DFT results

Task: estimate the DFT (PBEsol) result for Ag substituting for Cd (next to 1 S and 3 Te) in Cd3STe2 in P3m1 (8.33% Ag) (remark: doubtful: the moment doesn't fit the electron count, so bands are partly filled on this k-mesh).
Answer: total spin magnetic moment of the cell 0.533 Bohr magnetons and highest spin moment of any atom 0.070 Bohr magnetons

Q: What does PET-MAD-S 1.6 (machine-learned potential) give for Pd substituting for V (7-fold site) in V5S4 in I4/m (1 in 15)?
A: The ΔE$_{sub}$ is 1.66 eV.

When undoped ZrO2 (phase not stated) is measured, the band gap is 5.8 eV (indirect).
Q: What does HSE06 hybrid DFT give for Ca substituting for Zr in ZrO2 in Pca21 (1 in 8)?
A: The theoretical maximum gap around the Fermi energy is 3.197 eV, the theoretical HOMO-LUMO gap is 1.702 eV, the total spin magnetic moment of the cell is 2 Bohr magnetons and the highest spin moment of any atom is 0.614 Bohr magnetons.

Task: estimate the PET-OMAD-S (machine-learned potential) result for a neutral missing C atom ($\mathrm{V_{C}}$) (site 1 of 5) in TiMo$_2$Si$_2$C$_5$ in P3m1 (40-atom cell, from the pure elements).
Answer: formation energy 0.78 eV

Task: estimate the r²SCAN+D4 result for Hg3Zn2Te5 in R3m.
Answer: cell volume per atom 32.2 Å³ per atom

Q: What does DFT (PBEsol) give for a neutral Y vacancy (site 5 of 5) in LaY14Zr in P4/mmm (32-atom cell)?
A: The DOS within ~0.4 eV of E$_F$ is 1.528 states/eV per atom.

Q: What does DFT (PBEsol) give for the (11-20) surface of BaSrPtSi in R3m (10.7 Å film)?
A: The theoretical VBM–CBM gap is 0.00 eV.

Q: What does r²SCAN+rVV10 give for the (010) surface of NaGaO2 in Pna21 (10.8 Å film)?
A: The theoretical VBM–CBM gap is 2.93 eV.

Task: estimate the DFT (PBEsol) result for a neutral Y vacancy in Y2HfO5 in C2/c (32-atom cell).
Answer: total spin magnetic moment of the cell 3 Bohr magnetons and highest spin moment of any atom 0.790 Bohr magnetons

Q: What does HSE06 hybrid DFT give for a neutral Pt vacancy in Ti6PtSn in Pm-3 (32-atom cell, from the pure elements) (remark: doubtful: it includes the strain energy of another functional's geometry)?
A: The formation energy is 6.35 eV.

Q: What does WC give for Fe3Ni5 in Cmmm?
A: The magnetization M is 1.39 μ_B/atom.

Q: What does SCAN+rVV10 give for Si substituting for Ga (site 1 of 2) in Ga2AlN3 in P31m (1 in 12) (remark: doubtful: it includes the strain energy of another functional's geometry)?
A: The ΔE$_{sub}$ is 0.66 eV.

Task: estimate the HSE06+D3 result for In$_2$Te$_4$S in C2/m (remark: doubtful: the cell and its end members may not have kept one structure).
Answer: alloy formation enthalpy from the C2/m parent compounds In$_2$Te$_5$ and In$_2$S$_5$ 119.5 meV atom⁻¹

Task: estimate the r2SCAN meta-GGA result for a neutral missing Ga atom ($\mathrm{V_{Ga}}$) (next to 1 As and 3 P) in Ga$_5$NP$_2$As$_2$ in Imm2 (30-atom cell).
Answer: mean outward NN displacement Δr around the defect -0.560 Å and maximum host-atom displacement 2.079 Å

Task: estimate the DFT (PBEsol) result for Mg$_2$Pt$_4$AlSi$_3$ in P$\bar{4}$m2.
Answer: DOS within ~0.4 eV of E$_F$ 0.399 states/eV per atom

Task: estimate the DD-RSH-CAM result for a neutral O vacancy (4-fold site) in SrNi2As2O8 in R-3 (52-atom cell).
Answer: theoretical maximum gap around the Fermi energy 5.005 eV, theoretical HOMO-LUMO gap 5.005 eV, total spin magnetic moment of the cell 16 Bohr magnetons and highest spin moment of any atom 1.855 Bohr magnetons